DFT results

## Sc3IrB7 in No. 63
r²SCAN results
colour CIELAB (L*): 72
colour CIELAB (a*): -3
colour CIELAB (b*): 2
colour CIELAB (C*): 4

## Ba3Pd4Ga4 in I-43m
r²SCAN results
colour CIELAB (L*): 73
colour CIELAB (a*): 5
colour CIELAB (b*): -1
colour CIELAB (C*): 5

## In3Se in No. 65
r2SCAN+rVV10 results
colour CIELAB (L*): 78
colour CIELAB (a*): 5
colour CIELAB (b*): -5
colour CIELAB (C*): 7

## La2Y in No. 166
r²SCAN results
colour CIELAB (L*): 86
colour CIELAB (a*): -1
colour CIELAB (b*): 3
colour CIELAB (C*): 3

## Mg2Pd5Bi in Pbam
r²SCAN results
colour CIELAB (L*): 83
colour CIELAB (a*): -1
colour CIELAB (b*): 6
colour CIELAB (C*): 6

## BaAl2Si2 in Cmcm
r²SCAN results
colour CIELAB (L*): 77
colour CIELAB (a*): 2
colour CIELAB (b*): -4
colour CIELAB (C*): 4

## LaAg2Ga2 in P4/nmm
r²SCAN results
colour CIELAB (L*): 80
colour CIELAB (a*): -1
colour CIELAB (b*): 10
colour CIELAB (C*): 10

## Y4ScAg in No. 123
r²SCAN results
colour CIELAB (L*): 75
colour CIELAB (a*): 1
colour CIELAB (b*): 0.00
colour CIELAB (C*): 1

## Ca2Pt3Al4Ge in No. 115
r²SCAN results
colour CIELAB (L*): 87
colour CIELAB (a*): -5
colour CIELAB (b*): 8
colour CIELAB (C*): 9

## ScZr9Al2 in No. 123
r²SCAN results
colour CIELAB (L*): 81
colour CIELAB (a*): 1
colour CIELAB (b*): 4
colour CIELAB (C*): 4

## Ti2Co6C in No. 225
r²SCAN results
colour CIELAB (L*): 84
colour CIELAB (a*): -1
colour CIELAB (b*): -2
colour CIELAB (C*): 3

## PtZn6Ga12 in No. 148
r²SCAN results
colour CIELAB (L*): 90
colour CIELAB (a*): 0.00
colour CIELAB (b*): 0.00
colour CIELAB (C*): 0.00